Calculations on O at the (20-21)[1-210] symmetric tilt grain boundary of hcp Ru (substitutional at the most open Ru site, one solute per 0.72 nm²) with r2SCAN (remark: this method missed its lab check) yield a solute trapping energy relative to an interstitial site in bulk Ru, negative if trapped of -0.04 eV.